Simulation summary

* trigonal H6 Mg1 Sr2 [P-3m1, #164]: r2SCAN with independent particles and r2SCAN's gap, where absorption reaches 1 per μm (remark: by direct transitions alone, 0.60 eV above the indirect gap) photon energy at α = 1 × 10⁴ cm⁻¹ 3.91 eV
* monoclinic Al2 As1 Ga1 Se3 [Cm, #8]: r2SCAN+rVV10 with independent particles and HSE06's gap, where absorption reaches 1 per μm (remark: by direct transitions alone, 0.53 eV above the indirect gap) photon energy at α = 1 × 10⁴ cm⁻¹ 2.26 eV
* hexagonal Ca1 Ga2 P2 [P63/mmc, #194]: r2SCAN with independent particles and HSE06's gap, where absorption reaches 1 per μm (remark: by direct transitions alone, 1.06 eV above the indirect gap) photon energy at α = 1 × 10⁴ cm⁻¹ 1.82 eV
* Ta2Pt3S8 [Pbam]: an independent-particle absorption spectrum (r2SCAN, shifted to HSE06's gap) (remark: by direct transitions alone, 0.22 eV above the indirect gap) photon energy at α = 1 × 10⁴ cm⁻¹ 1.48 eV
* trigonal Cl4 I1 K3 [P-3m1, #164], gap: HSE06, wavelength: 589, thickness: 500: PBE with independent particles and HSE06's gap, where absorption reaches 1 per μm photon energy at α = 1 × 10⁴ cm⁻¹ 4.61 eV
* orthorhombic B1 Cd2 F4 Sb1 [P212121, #19]: r2SCAN+rVV10 with independent particles and HSE06's gap, where absorption reaches 1 per μm (remark: by direct transitions alone, 0.15 eV above the indirect gap) photon energy at α = 1 × 10⁴ cm⁻¹ 2.75 eV
* orthorhombic B2 Ca1 O4 [Pbcn, #60]: r2SCAN+rVV10 with independent particles and HSE06's gap, where absorption reaches 1 per μm (remark: by direct transitions alone, 0.25 eV above the indirect gap) photon energy at α = 1 × 10⁴ cm⁻¹ 7.48 eV
* rhombohedral Ag3 K3 Sb2 [R-3m, #166]: an independent-particle absorption spectrum (r2SCAN, shifted to HSE06's gap) photon energy at α = 1 × 10⁴ cm⁻¹ 1.75 eV, electronic contribution to the relative permittivity at the independent-particle level 8.29, spread in the absorption edge across light polarizations 0.44 eV, calculated absorption onset relative to the band gap 0.01 eV
* LiGeSbTe3 [Cc], gap: own, wavelength: 589, thickness: 500: r2SCAN+rVV10 with independent particles and r2SCAN+rVV10's gap, where absorption reaches 1 per μm photon energy at α = 1 × 10⁴ cm⁻¹ 0.56 eV
* orthorhombic C1 Cu1 Na1 O3 [Pnma, #62]: r2SCAN+rVV10 with independent particles and HSE06's gap, where absorption reaches 1 per μm (remark: 0.39 eV above the gap) photon energy at α = 1 × 10⁴ cm⁻¹ 3.57 eV
* orthorhombic Cd1 Rb2 Se4 Ti1 [Fddd, #70]: r2SCAN with independent particles and HSE06's gap, where absorption reaches 1 per μm photon energy at α = 1 × 10⁴ cm⁻¹ 3.24 eV
* trigonal As1 Br1 Sn1 [P-3m1, #164]: r2SCAN+rVV10 with independent particles and r2SCAN+rVV10's gap, where absorption reaches 1 per μm photon energy at α = 1 × 10⁴ cm⁻¹ 1.17 eV